{"formula": "am-InGaZnO4", "case": "In atom (with a share of the trapped electrons; neighbours O at 2.19, 2.21, 2.27 and 2.40 Å; nearest metal Zn at 3.09 Å; 2.66 Å from the defect) at interstitial H (charge -1; as a hydroxyl; nearest metals Ga at 2.3 Å, Ga at 2.4 Å, Zn at 2.4 Å, In at 2.6 Å and Zn at 2.7 Å)", "xc": "LAK ΔSCF on r2SCAN geometries", "remark": "not checked against measurements; a learned potential made the glass; it may ionize in a larger cell; metals trap two of the electrons, and in HSE06 such forms are almost never as stable as charge +1; includes a lasting rearrangement of the glass; without the cell's charged background, about 0.2 eV higher per unit of positive charge", "In 3d core-level binding energy shift relative to the In average in the defect-free film [eV]": -0.68}
{"formula": "orthorhombic Lu2 Ni1 Sn6", "sg": "Cmmm", "case": "r²SCAN geometry, a < c < b setting", "xc": "r2SCAN with spin–orbit coupling + Boltzmann transport with a constant relaxation time", "remark": "the same calculation in r2SCAN missed its lab check on Hall coefficients for a constant mean free path; a component's sign depends on the scattering that is assumed; so anisotropic that a polycrystal's value can lie far from the mean", "normal Hall coefficient at 295 K (low field along a, negative for n-type conduction) [×10⁻¹⁰ m³/C]": 2.33, "initial slope dρ_H/dB of the ordinary Hall resistivity for B ∥ b at 295 K (negative if electron-like) [×10⁻¹⁰ m³/C]": -0.071, "low-field ordinary RH (295 K, H ∥ c) [×10⁻¹⁰ m³/C]": 1.20, "orientation-averaged normal Hall coefficient at 295 K (low field, negative for n-type conduction) [×10⁻¹⁰ m³/C]": 1.15}